{"compound": "rhombohedral antimony telluride", "space_group": "No. 166", "system": "I_Te, 6c site, 3-fold coordinated by antimony, average site–Sb distance 3.00 Å", "method": "r2SCAN+rVV10 with HSE06 band edges + a hydrogenic model with r2SCAN's band mass", "remark": "an unsure finite-size correction; spin-orbit coupling matters here, and is left out; this method missed its lab check", "trap level E_t − E_v (+/0) [eV]": 0.43, "trap depth E_c − E_t (+/0) [eV]": 0.00}
{"compound": "surface reaction between Al(CH3)3* and MoO2Br2* giving Al(CH3)3Br* and MoO2Br* on molybdenum (110)", "method": "RPBE//rev-vdW-DF2", "remark": "this method puts whole depositions too far uphill; an adsorbate has partly split; a pose with a barely broken bond is lower", "reaction energy for separately adsorbed reactants and products [eV]": 0.44}
{"compound": "initially bare NiSi(010), in the setting Pnma, whose b is the shortest axis, after adsorbing 14.2 Cl per nm²", "system": "removal of one surface atom as SiCl4(g), 1.13 nm² cell", "method": "rev-vdW-DF2//r2SCAN+rVV10", "remark": "not checked against measurements; a rebuilt layer, which a real surface needn't reach; an upper bound; the starting surface has a lower form", "removal energy of the most easily removed site found, with surface species providing any ligands [eV]": 0.58}
{"compound": "gaseous GaHBr2", "system": "name: dibromohydridogallium", "method": "binary-encounter-Bethe (BEB) theory on Hartree-Fock orbitals with an ωB97M-V threshold", "remark": "not checked against measurements", "total electron impact ionisation cross-section at 100 eV [Å²]": 10.3, "total electron impact ionisation cross-section at 200 eV [Å²]": 7.92, "total electron impact ionisation cross-section at 500 eV [Å²]": 4.65, "total electron impact ionisation cross-section at 1000 eV [Å²]": 2.86}
{"compound": "O3 adsorbed on chlorinated m-HfO2(-111) (2.3 nm⁻² terminal Cl, 6.9 nm⁻² bridging Cl)", "system": "not dissociated, surface concentration 0.76E14 cm-2", "method": "HSE06-D3//r2SCAN+rVV10", "remark": "not checked against measurements; at best metastable, as a reacted form is lower in r2SCAN+rVV10", "energy of adsorption, negative when adsorption is favorable [eV]": -0.18}
{"compound": "amorphous SiO2 with 4.1 OH per nm²", "system": "reaction C3H9OSi* + H* → C3H10OSi at a full inhibitor layer of hexamethyldisilazane (bound by SiMe3(NHSiMe3) + H* → SiC3H9* + SiC3H11N; 2.8 per nm²), 1.45 nm² cell", "method": "ωB97M-V//r2SCAN+rVV10", "remark": "r2SCAN+rVV10 missed its lab check on layers' densities and losses; a lower path may exist; an unconfirmed saddle; one patch of a glass that a learned potential made; the slab has a lower form", "energy barrier to reaction [eV]": 1.52}
{"compound": "iridium", "space_group": "No. 225", "system": "ledge along [010] on the (100)-oriented surface, non-reconstructed, one atomic layer in height", "method": "RPBE on rescaled PBEsol geometries", "remark": "the same calculation in r2SCAN+rVV10 missed its lab check; not converged with the slab's thickness or the k-mesh", "ratio of this step's formation energy per unit length to that of the step along [011]": 2.01}
{"compound": "a-InZnO (In:Zn = 1:2)", "system": "O atom (bonded to 1 In and 3 Zn; 3.73 Å from the defect) at interstitial H (charge -1; as H on metal; nearest metals Zn at 1.5 Å, In at 2.2 Å, Zn at 2.5 Å, In at 2.6 Å and Zn at 2.8 Å)", "method": "LAK on r2SCAN geometries", "remark": "such values missed their lab check; a learned potential made the glass; usually not the lowest form at this charge; includes a lasting rearrangement of the glass", "oxygen-17 quadrupolar coupling C_Q [MHz]": -2.08}